Task: estimate the MACE-MPA-0 (machine-learned potential) result for Ta₃Ru₂ (R3̄m).
Answer: softest optical mode frequency at q = 0 (negative if unstable) 36.03 1/cm